DFT results

When rhombohedral BiIRa2 (space group R-3m) is calculated with r²SCAN shifted to the HSE06 gap with spin–orbit coupling, the calculated onset energy in excess of the band gap Eg is 0.10 eV, the energy at which direct absorption first reaches 10 per micrometre is 1.73 eV, the 589 nm absorption coefficient due to k-conserving transitions is 14 per μm and the ideal PCE at 0.5 μm absorber thickness (direct transitions only) is 28.3 %.
When rhombohedral PdRh (space group R-3m) is calculated with DFT-r2SCAN, the CIELAB lightness is 91, the redness (a*) is 0.00, the CIELAB b* is 3 and the chroma C* is 3.
When monoclinic ordered RbSe0.5S1.5 (space group C2/c) is calculated with r²SCAN+rVV10, the formation energy relative to the convex hull is 54 meV atom⁻¹, the cohesive energy (E_coh) is 3.05 eV atom⁻¹ and the mass density is 3.41 g cm⁻³.
We ran DFT-HSE06 on rhombohedral Be2CsF8Mo (space group R-3) and found that its size of the largest magnetic moment inside any molybdenum atomic sphere is 1.78 μB.
We ran DFT-r2SCAN on rhombohedral C2TiV (space group R-3m) and found that its average volume per atom is 9.5 Å^3/atom.
We ran r²SCAN+rVV10 on LuHI2 (space group P63/mmc) and found that its valence-band hole effective mass within the ab plane is 1.3 m₀ and its hole effective mass along [001] is 0.63 m₀.
When CaSi (space group Cmcm) is calculated with DFT-r2SCAN, the formation enthalpy is -0.59 eV atom⁻¹.
When monoclinic Mg3N4Pu (space group P2/c) is calculated with DFT-r2SCAN, the electron DOS mass mde is 3.1 m₀, the conduction-band effective DOS at 300 K is 1.4e+20 cm⁻³, the CB1–CB2 separation within the CBM spin channel is 0.06 eV, the mh is 4.9 m₀, the mdh* is 6.6 m₀ and the effective density of states in the valence band at 300 K is 4.2e+20 cm⁻³.
When rhombohedral Ba2CuNi (space group R3m) is calculated with r²SCAN+rVV10, the average volume per atom is 33.4 Å^3/atom.
When ZnSb2 (space group P43212) is calculated with r²SCAN+rVV10, the Zn 3d orbital occupancy per atom is 10, the occupied Zn 3d band centre relative to the VBM is -6.98 eV, the Sb 5s orbital occupancy per atom is 1.7, the occupied Sb 5s band centre relative to the VBM is -9.17 eV, the Sb 5p orbital occupancy per atom is 3.7 and the occupied Sb 5p band centre relative to the VBM is -2.52 eV.
When orthorhombic BaO9TeW2 (space group Pnma) is calculated with DFT-r2SCAN, the mean Bader basin volume V_Bader of Ba is 23.0 Å³, the mean Bader basin volume V_Bader of W is 9.1 Å³, the mean Bader basin volume V_Bader of Te is 17.2 Å³ and the mean Bader basin volume V_Bader of O is 14.7 Å³.
We ran r²SCAN+rVV10 on tetragonal Bi2Ca (space group I4_1/amd) and found that its DOS at the Fermi level is 0.29 per eV per atom.